{"formula": "Ti3BO", "sg": "Cmcm", "xc": "DFT (r2SCAN)", "formation energy [eV/atom]": -1.53}